Computed values

Task: estimate the HSE06 hybrid DFT result for monoclinic InCuPd4 (C2/m, no. 12).
Answer: density of states N(E) averaged over approximately E_F ± 0.2 eV 0.280 states/eV per atom

Q: What does HSE06 hybrid DFT give for the (010) face of orthorhombic Zn5RhY6 (Cmmm, no. 65) (14.8 Å film)?
A: The density of states N(E) averaged over approximately E_F ± 0.2 eV is 0.576 states/eV per atom.

Q: What does DFT (PBEsol) give for the (110) face of Heusler SnCo2Ti (8.5 Å film)?
A: The density of states N(E) averaged over approximately E_F ± 0.2 eV is 0.777 states/eV per atom and the maximum spin magnetic moment on a single atom is 0.671 μB.

Task: estimate the WC result for the (100) surface of SnGe3 (P2/m) (13.6 Å film, hydrogen-capped).
Answer: density of states N(E) averaged over approximately E_F ± 0.2 eV 0.025 states/eV per atom

Q: What does r2SCAN meta-GGA give for the (100) face of orthorhombic CuNi (Pnma, no. 62) (7.0 Å film)?
A: The density of states N(E) averaged over approximately E_F ± 0.2 eV is 0.692 states/eV per atom, the degree of spin polarisation around E_F is -54.64 % and the maximum spin magnetic moment on a single atom is 0.867 μB.

Task: estimate the r2SCAN meta-GGA result for the (100) face of tetragonal NiPdFe2 (I4/mmm, no. 139) (5.4 Å film).
Answer: density of states N(E) averaged over approximately E_F ± 0.2 eV 0.846 states/eV per atom, degree of spin polarisation around E_F -64.92 % and maximum spin magnetic moment on a single atom 3.358 μB

Task: estimate the r²SCAN+SOC result for the (100) surface of IrPd3 (I4/mmm) (5.8 Å film).
Answer: density of states N(E) averaged over approximately E_F ± 0.2 eV 1.486 states/eV per atom

Task: estimate the HSEsol result for the (100) face of tetragonal USi2 (I41/amd, no. 141) (7.7 Å film).
Answer: density of states N(E) averaged over approximately E_F ± 0.2 eV 0.593 states/eV per atom

Task: estimate the vdW-DF-cx result for La2CoNiO6 (R-3).
Answer: density of states N(E) averaged over approximately E_F ± 0.2 eV 0.685 states/eV per atom and maximum spin magnetic moment on a single atom 1.054 μB

Task: estimate the AM05 result for the (101) surface of Co2Pt3Cu (P4/mmm) (10.4 Å film).
Answer: density of states N(E) averaged over approximately E_F ± 0.2 eV 1.032 states/eV per atom, degree of spin polarisation around E_F -57.55 % and maximum spin magnetic moment on a single atom 2.029 μB

Q: What does r2SCAN meta-GGA give for the (10-10) face of trigonal ZnPd6La2 (P-3m1, no. 164) (9.9 Å film)?
A: The density of states N(E) averaged over approximately E_F ± 0.2 eV is 0.340 states/eV per atom.

Task: estimate the DFT-LDA result for the (110) surface of C54 TiSi2 (Fddd) (8.2 Å film).
Answer: density of states N(E) averaged over approximately E_F ± 0.2 eV 0.603 states/eV per atom

Q: What does HSE03 give for orthorhombic Sn2AuNi (Pmmn, no. 59)?
A: The density of states N(E) averaged over approximately E_F ± 0.2 eV is 0.363 states/eV per atom.

Q: What does TM give for the (100) surface of SrRhCoAs2 (I-4m2) (3.9 Å film)?
A: The density of states N(E) averaged over approximately E_F ± 0.2 eV is 0.853 states/eV per atom, the degree of spin polarisation around E_F is -38.30 % and the maximum spin magnetic moment on a single atom is 0.917 μB.

Q: What does DFT-LDA give for the (10-10) surface of KAg2 (P63/mmc) (5.0 Å film) (remark: doubtful)?
A: The density of states N(E) averaged over approximately E_F ± 0.2 eV is 0.317 states/eV per atom.

Q: What does HSE06 hybrid DFT give for the (010) face of orthorhombic PdCa3 (Pnma, no. 62) (9.6 Å film)?
A: The density of states N(E) averaged over approximately E_F ± 0.2 eV is 0.572 states/eV per atom.